First-principles data

[hybrid DFT (HSE06)] orthorhombic TaCr3Ag2S8 (Pmna): computed band-gap energy = 0.94 eV
[DFT (r2SCAN)] SrPdAgSi2 (I-4m2): dip position in the reflection spectrum = 420 nm, reflectance at the dip = 32 %
[DFT (r2SCAN)] orthorhombic Au3Pd6Mn (Pbam): average Bader charge of Mn = 0.96 e, average Bader charge of Pd = -0.06 e, average Bader charge of Au = -0.21 e
[DFT (r2SCAN)] cubic Cr2InSe4 (Fd-3m): compression modulus = 68 GPa